DFT results

SevenNet-0+D3(BJ) (machine-learned potential) run on HfSnS2Se2 (space group P2/m, No. 10) finished: lowest zone-center optical phonon frequency (negative if imaginary) = 55.92 cm⁻¹
PET-OMAD-S (machine-learned potential) run on ZrMoN2 (zirconium molybdenum nitride) (space group P-6m2, No. 187) finished: ΔE_f = -1.1 eV/atom
HSE06 run on SiGe3H, nanosheet, Br substitution at the outermost H sites finished: calculated bandgap energy = 0.9 eV
HSE06 run on wurtzite AlN(11-20) surface, 9.4 Å thick film finished: calculated bandgap energy = 4.2 eV; vs experiment: bulk AlN (P63mc): band gap = 6.0 eV (direct)
GW (G₀W₀@PBE) run on BaSrTi2O6 (barium strontium titanium oxide) (space group Fm-3m, No. 225) finished: calculated bandgap energy = 3.3 eV; vs experiment: Ba0.5Sr0.5TiO3 (alloy, Pm-3m): optical gap = 3.96 eV (film)
r²SCAN run on GaAlAs2 (gallium aluminum arsenide) (space group Pmn2_1, No. 31), (100) surface plane, 6.1 Å thick film finished: surface energy γ = 0.8 J m⁻²
LDA run on InScO3 (indium scandium oxide) (space group C2/m, No. 12) (remark: doubtful: it includes the strain energy of another functional's geometry) finished: ΔE_f = -2.8 eV/atom
PBE run on HfTi3O8 (hafnium titanium oxide) (space group Immm, No. 71) finished: mass density = 5.569 g/cm^3, mean nearest-neighbor separation = 1.975 angstrom, a-axis lattice constant = 6.075 angstrom, unit-cell parameter b = 6.622 angstrom, length of lattice vector c = 6.672 angstrom, average distance between Ti and its 6 nearest neighbours = 1.986 angstrom
PBEsol run on SiGe2N4(010) surface (space group P2_1/m, No. 11), 4.5 Å thick film finished: calculated lowest direct band-gap energy E_dir = 0.627 eV
PBEsol run on MnNiZn2 (space group P4/mmm), (110) surface, 7.4 Å film (remark: doubtful: it includes the strain energy of another functional's geometry) finished: surface energy γ = 1.9 J m⁻²
PBEsol+D3(BJ) run on PbI2 (lead iodide) (space group P6_3mc, No. 186), nanosheet, 1 monolayer finished: valence band maximum below the vacuum level = 6.4 eV
PBE run on Li4SiGeO6 (space group Cm, No. 8) finished: atomic volume = 11 Å^3/atom
r2SCAN+D3(BJ) run on Lu (space group P63/mmc), (0001) surface, 16.1 Å film finished: electronic density of states near the Fermi level (within about 0.2 eV) = 1.987 states/eV per atom
PBE+D3(BJ) run on 6H-CdI2 (space group P3m1), Se substituting for I (site 3 of 6), 4.17% Se finished: total spin magnetic moment of the cell = 1 μB, largest atomic spin magnetic moment = 0.280 μB
r²SCAN run on La-Th-Zn compound LaTh3Zn2 (space group Fmm2, No. 42) finished: atomic volume = 27 Å^3/atom
PBE run on ZnSnO2 (zinc tin oxide) (space group Pm, No. 6), N substituting for O (NO) (3-fold site), with 12.5% nitrogen finished: a-axis lattice constant = 3.506 angstrom, unit-cell parameter b = 3.484 angstrom, length of lattice vector c = 5.119 angstrom, average distance from the dopant site to its 3 nearest neighbors = 2.072 angstrom, volumetric strain based on volume per atom = -2.149 %
PET-MAD-S 1.6 (machine-learned potential) run on rock-salt BaTe (space group Fm-3m), (110) surface, 5.0 Å film finished: surface energy γ = 0.5 J m⁻²
PBE run on In2NP(11-20) surface (space group P3m1, No. 156), 7.8 Å thick film finished: surface energy γ = 0.4 J m⁻²
MACE-MPA-0 (machine-learned potential) run on Cd3Zn3S4Se2 (space group P3m1, No. 156), neutral antisite S on the Se sublattice (SSe) (next to 1 Cd and 3 Zn), 36 atoms per supercell, pure elements as reference finished: energy of formation = -0.1 eV
LAK run on SrCl2 (strontium chloride), thin (010)-oriented layer, ~13 Å thick finished: electron affinity (EA) = 2.4 eV
rev-vdW-DF2 run on BiSbSeTe2 (space group R3m), sheet, 3 layers (remark: doubtful) finished: valence band maximum below the vacuum level = 5.0 eV
PET-OMat-S (machine-learned potential) run on In2Ga2AlP5 (indium gallium aluminum phosphide) (space group Cm, No. 8), (010) surface plane, 6.0 Å thick film finished: surface energy γ = 0.7 J m⁻²
PBEsol run on V-Pt-Ni compound VPtNi (space group C2/c, No. 15), (001) surface plane, 4.3 Å thick film finished: electron work function = 5.0 eV
PBE+D3(BJ) run on Sr2CuO2I2 (space group I4/mmm, No. 139), nanosheet, 1 monolayer finished: electron work function = 5.9 eV